Computed values

Calculations on As2 Mo1 in C2/m with GGA-PBEsol yield a mean density of states in a window of roughly ±0.4 eV centred on E_F of 0.386 states/eV per atom.
With DFT-LDA, we obtain for CdZnS2 in R3m a volume per atom of 21 Å³ per atom.
With rVV10, we obtain for a nanosheet of P1 Si1 (bilayer, 180° twist, P on top of Si) an ionisation energy of 5.6 eV.
Calculations on K1 O3 Ru1 in Pm3̄m with vdW-DF-C09 (remark: doubtful: it includes the strain energy of another functional's geometry) yield an E_f of -1.5 eV per atom.
With r²SCAN, we obtain for Pb1 Pt10 Sn1 in Pmmm (1:1 superlattice) a volume per atom of 16 Å³ per atom.
Calculations on a nanosheet of At2 Sn1 (bilayer, 180° twist, At on top of At) with MGGAC yield a CBM depth below vacuum of 3.6 eV.
Calculations on ordered PtPdNiAl₀.₅Ga₀.₅ in Pmmm (1:1 superlattice) with HISS yield a calculated band gap of 0.0 eV.
With rVV10, we obtain for Au1 Cu1 F2 S2 in P2/c (2:2 superlattice) an E_f of -0.7 eV per atom.
Calculations on C2 Cu3 Ni3 in R32 (1:1 superlattice) with PET-OMat-S (machine-learned potential) yield a bulk modulus B of 148 GPa.
Calculations on Pd1 Se1 Te1 in P3m1 (1:1 superlattice) with r2SCAN+D3(BJ) yield a bulk modulus B of 67 GPa.
Calculations on ordered Ba₀.₅Sr₀.₅AuAs in P3̄m1 (1:1 superlattice) with MACE-MPA-0 (machine-learned potential) yield a G_H of 31.65 GPa, a modulus of elasticity (Hill average) of 79.09 GPa, an ω_max(Γ) of the simulation cell of 143.8 cm-1, a Poisson's ratio ν_H in the Hill approximation of 0.249, a longitudinal sound velocity v_l (polycrystalline) of 3.455 km/s and a polycrystalline shear wave velocity of 1.996 km/s.
Calculations on B2 Ti1 V1 in C2/m (2:2 superlattice) with r²SCAN yield a mass density of 5.124 g/cm3, an average distance from each atom to its closest neighbor of 2.029 Å, a lattice parameter along the a axis of 8.268 Å, a cell length b of 3.147 Å, a cell parameter along the c axis of 6.001 Å and a β (conventional cell) of 90.02 °.
With GGA-PBEsol, we obtain for Bi1 Mn1 Ni6 in R3̄m (2:2 superlattice) a mean density of states in a window of roughly ±0.4 eV centred on E_F of 0.979 states/eV per atom, a spin polarisation of the electronic states near the Fermi level of 5.52 % and a maximum spin magnetic moment on a single atom of 3.243 μ_B.
With PBEsol+DMFT, we obtain for C1 Hf1 Mg1 Nb1 in P2/m (1:1 superlattice) a largest persistent d-electron local moment in the paramagnet of 0.097 μ_B, a max. instantaneous d moment of 1.719 μ_B and a m*/m_band of 1.054.
Experimentally, AgInS2 (I-42d) has a band gap of 1.87 eV (chalcopyrite, 300 K). With HSE, we obtain for chalcopyrite AgInS₂ a calculated band gap of 1.5 eV.
With HSEsol, we obtain for Ag2 Rh1 Ru1 W4 in P4/mmm (1:1 superlattice) a mean density of states in a window of roughly ±0.4 eV centred on E_F of 0.526 states/eV per atom.
Calculations on Cu1 Ge1 P1 Zr1 in P4/nmm with PET-OMAD-S (machine-learned potential) yield a bulk modulus B of 132 GPa.
With r²SCAN, we obtain for As1 P1 Sb1 Y3 in P4/mmm (1:1 superlattice) a mass density of 5.282 g/cm3, an average distance from each atom to its closest neighbor of 2.891 Å, a lattice parameter along the a axis of 4.188 Å, a cell parameter along the c axis of 17.72 Å, a mean interatomic distance between antimony and its 6 nearest neighbouring atoms of 2.989 Å and a mean interatomic distance between arsenic and its 6 nearest neighbouring atoms of 2.966 Å.
With MEAM (force field), we obtain for L10 NiFe a bulk modulus B of 180 GPa.
Calculations on Pd2 V1 in Immm with GGA-PBEsol yield a mean density of states in a window of roughly ±0.4 eV centred on E_F of 0.823 states/eV per atom, a G_H of 92.37 GPa, a modulus of elasticity (Hill average) of 243.5 GPa, a Poisson's ratio ν_H in the Hill approximation of 0.318, a longitudinal sound velocity v_l (polycrystalline) of 5.732 km/s and a polycrystalline shear wave velocity of 2.960 km/s.
Calculations on cubic ZrC with rMS-RPBEl yield a mean density of states in a window of roughly ±0.4 eV centred on E_F of 0.155 states/eV per atom.
Calculations on Ce1 Cu2 La1 Si2 in P6̄m2 (2:2 superlattice) with MACE-MPA-0 (machine-learned potential) yield an E_f of -0.6 eV per atom.
Calculations on cubic SrNbO₃ with PBEsol+DMFT yield a largest persistent d-electron local moment in the paramagnet of 0.200 μ_B, a max. instantaneous d moment of 1.493 μ_B and a m*/m_band of 1.230.
Calculations on C2 Cr1 Mo1 Ta1 V1 in Pm (2:2 superlattice) with r²SCAN yield an E_f of -0.3 eV per atom.
Calculations on ordered Ba₀.₅Ca₀.₅Ag₂ in Pmmm (1:1 superlattice) with PBEsol+D3(BJ) (remark: doubtful: it relaxed to a cell whose proportions differ from the given one's by over 8%) yield a calculated band gap of 0.0 eV.
With r2SCAN-L, we obtain for Co2 Fe2 Ni1 Pt1 in P6mm (1:1 superlattice) a net magnetic moment μ of 1.6 Bohr magnetons per atom.
With MACE-MPA-0 (machine-learned potential), we obtain for Cu5 Ni5 Ti2 in Pmmm (1:1 superlattice) a volume per atom of 12 Å³ per atom.
Calculations on C1 Hf2 Zr2 in P4mm (2:2 superlattice) with PET-OMAD-S (machine-learned potential) yield a volume per atom of 19 Å³ per atom.
Calculations on Ca1 Ge1 Hg1 in P6₃/mmc with PET-MAD-S 1.6 (machine-learned potential) yield a G_H of 29.33 GPa, a modulus of elasticity (Hill average) of 73.82 GPa, an elastic constant C11 of 124.6 GPa, an elastic constant C12 of 55.17 GPa, an elastic constant C13 of 24.22 GPa and an elastic constant C33 of 54.71 GPa.
With r²SCAN, we obtain for Ga2 K2 O2 S1 Te1 in Pmm2 (1:1 superlattice) a mean interatomic distance between sulfur and its 2 nearest neighbouring atoms of 2.323 Å.
With r²SCAN, we obtain for Nb5 Ru1 Si2 in P4̄m2 a volume per atom of 16 Å³ per atom.
Calculations on Co1 Mo1 Ta1 Ti1 in Imm2 with EAM (force field) (remark: doubtful: it relaxed to a cell whose proportions differ from the given one's by over 8%) yield a volume per atom of 16 Å³ per atom.